formula & symmetry & system & theory & remark & mean electron mass [electron masses] \\
\hline
triclinic AgCuGa$_2$Te$_3$Se & P1, triclinic & - & DFT (r2SCAN) & - & 0.07 \\
tetragonal CuHg$_2$AlS$_4$ & I$\bar{4}$, tetragonal & - & TASK & - & 0.19 \\
monoclinic WMo$_2$S$_5$Te & Cm, monoclinic & freestanding sheet, 3 monolayers & HSE12s & doubtful: the gap is so narrow that the bands may be inverted & 0.42 \\
WMo2STe5 & Cm & - & r2SCAN+rVV10 & - & 0.61 \\
AgAlSeS & I212121 & - & DFT (r2SCAN) & - & 0.21 \\
rhombohedral CsRb$_2$Au$_3$Sb$_2$ & R$\bar{3}$m, rhombohedral & - & r2SCAN+D3(BJ) & doubtful & 0.37 \\
ZrSHCl & R3m & - & GLLB-SC & - & 1.06 \\
tetragonal BaSrCa$_2$Sb$_2$O & I4mm, tetragonal & - & MS0 & - & 0.21 \\
tetragonal Bi$_2$VSbO$_8$ & I$\bar{4}$, tetragonal & - & DFT (r2SCAN) & - & 2.29 \\
monoclinic ScBiSb$_2$Se$_6$ & Cm, monoclinic & - & r2SCAN+D3(BJ) & - & 0.35 \\
monoclinic InSb$_3$STe$_5$ & Cm, monoclinic & freestanding sheet, 1 monolayer & rVV10 & - & 0.14 \\
Rb2InGaAs2O & Cm & - & DFT (r2SCAN) & doubtful & 0.17 \\
monoclinic Tl$_2$PbI$_4$ & C2/m, monoclinic & - & DFT-LDA & - & 0.33 \\
trigonal ZnGeWO$_6$ & P$\bar{3}$1c, trigonal & - & mTASK & - & 1.21 \\
triclinic In$_4$Se$_3$S & P1, triclinic & - & rev-vdW-DF2 & - & 0.23 \\
monoclinic WMo$_2$Se$_3$Te$_3$ & Cm, monoclinic & - & MS0 & doubtful & 0.51 \\